DFT results

- the reaction SiH3Cl* → SiH2Cl* + H* on Si-terminated MnP-type RhSi(011) (axes b < a < c) precovered with 4.4 CH2CHCH2 per nm², 1.58 nm² cell: optB88-vdW//rev-vdW-DF2 (remark: not checked against measurements; an adsorbed state may be short-lived; the layer rearranges into a higher form than its reference, and a lower one may exist) ΔE$_{rxn}$ (species adsorbed separately) -0.50 eV
- zinc-blende InAs in F-43m, interstitial B, charge +1, no free-carrier scattering, 1e20 defects/cm³, 300 K, relaxation-time approximation: r2SCAN + T-matrix and Boltzmann transport (remark: this method missed its lab check on dopants that give free carriers; the defect's scattering is probably a little low; the host's gap nearly or wholly closes in this functional) upper cutoff frequency for 50% of the cumulative phonon thermal conductivity 0.77 THz, phonon mean free path (MFP) at which cumulative κ reaches 50% of the total 280 nm
- atomic O adsorbed on Al-terminated γ-TiAl(110) precovered with 13.9 N per nm², 1.37 nm² cell: RPBE//rev-vdW-DF2 (remark: the same calculation in rev-vdW-DF2 missed its lab check on clean surfaces; the surface itself rearranges; the layer rearranges into a lower form than its reference; an adsorbed state may be short-lived; the layer has a lower arrangement that the search missed; may include a further rebuilding of the surface) formation energy relative to H$_2$O(g) and H$_2$(g) -2.45 eV, adsorption energy penalty vs. the clean surface (positive = weaker binding) -0.96 eV
- cleavage of the Si–N bond by aqueous H$_2$F$_3$⁻ in the Si(CH$_3$)(NH$_2$)$_2$-NHSiH$_3$ cluster model of SiCN, 3 extra explicit H2O, [etchant] = 1 M, associative pathway: ωB97M-V/SMD//B3LYP-D4 (remark: this method missed its lab check) G$_{rel}$ of the reactant complex (RC) at 25 °C, with the infinitely separated reactants set to zero -12.7 kJ/mol, free energy of the Si–F bond-forming transition state TS1 relative to the isolated reactants at 25 °C 10.6 kJ/mol, Gibbs free energy of the first intermediate (adduct) relative to the separated reactants at 25 °C -39.9 kJ/mol, ΔG(TS2, 2 H transfers) vs. separated reactants at 25 °C -22.5 kJ/mol, relative free energy at 25 °C of the adduct formed as the second intermediate, with the sum of the isolated reactants set to zero -46.4 kJ/mol, Gibbs energy of the third activated complex (Si-F bond forming) minus the summed Gibbs energies of the individual reactants at 25 °C -10.9 kJ/mol
- interstitial Si near the interface of Si4O5N2 on Si(001), 1.2 Å into the Si from interface 1, bonded to 1 N + 1 O + 1 Si at charge +2, bonded to 1 N + 3 Si at charge 0: DFT (r2SCAN) (remark: one site in one model; the same calculation in HSE06 missed its lab check) U_eff = E(q+1) + E(q−1) − 2E(q) at q = +1 0.00 eV
- one Nb atom on free-standing monolayer 1H-WSe2 with O in place of one Se of the upper face: rev-vdW-DF2 on r2SCAN+rVV10 geometries (remark: not checked against measurements; the highest hop lies on one face, not in the crossing; assumes that the spin changes freely; at its deepest site the atom has taken the place of one W, which it pushed off; a lower state that displaces an atom of the sheet isn't counted) energy barrier for passing through the monolayer from its lowest-energy site 1.72 eV
- diamond cubic Si, Pt–As defect pair (Pt$_{Si}$–As$_{Si}$), charge-state-specific ground-state geometry: hybrid DFT (HSE06) (remark: the spin is unsure; it may have changed its form) Fermi level above E$_V$ at which the stable charge state changes between 0 and -1, for the lowest-energy defect orientation at -1% strain under uniaxial stress along [110] 0.917 eV
- ZrN(100) slab, initially bare, with F surface coverage of 2.4 atoms per square nanometre, reaction HF(g) → F(surface) + 1/2 H2(g), 0.84 nm² surface cell: r2SCAN+rVV10 (remark: not checked against measurements) mean differential reaction energy over the range from zero to this coverage -2.43 eV
- α-Al2O3 in R-3c, Ru on Al's site, charge +2, spin 3/2, about C3 symmetry, nucleus: Al with 6 O at 1.80 to 2.08 Å, 2.74 Å from the atom with the most spin: hybrid DFT (HSE06) (remark: the isotropic part lacks core polarization) ²⁷Al Fermi contact coupling A$_{iso}$ 0.52 MHz, b(²⁷Al) = (A$_∥$ − A$_{iso}$)/2 0.83 MHz
- HfO$_2$:Lu (Pca2₁, 6.25% cation-site substitution, 1.56% of O sites vacant for charge balance), biaxially strained (0%) (111) film, one Hf$_{30}$Lu$_2$O$_{63}$ special quasi-random supercell, monodomain state, direction 1 the long axis and direction 3 the polar axis, with P measured from fluorite: DFT-PBEsol (remark: not checked against measurements) e33 piezoelectric coefficient -1.15 C m⁻², e31 piezoelectric coefficient -1.29 C m⁻², e32 piezoelectric coefficient -1.27 C m⁻², e15 piezoelectric coefficient -0.18 C m⁻², e24 piezoelectric coefficient 0.66 C m⁻²
- the reaction Ni(CH2CHCH2)2* → Ni(CH2CHCH2)(CH2CHCH)* + H* on Al/Ni-terminated NiAl(110) precovered with 10.7 H per nm², 0.94 nm² cell: RPBE//rev-vdW-DF2 (remark: the layer rearranges into a higher form than its reference, and a lower one may exist; the reactant is unbound in this method, so this means little) activation energy (E$_a$) relative to the adsorbed reactant state 1.46 eV
- the reaction Al(dmap)(CH3)2* → Al(dmap)(CH3)* + CH3* on Al-terminated Ni2Al3(10-11), dmap: 1-dimethylamino-2-propoxide: r2SCAN+rVV10//rev-vdW-DF2 (remark: the same calculation in rev-vdW-DF2 missed its lab check; the saddle has no imaginary mode on a rigid slab) activation energy (E$_a$) relative to the adsorbed reactant state 0.26 eV, transition-state level on the energy profile, with the gas-phase reactant as zero -1.37 eV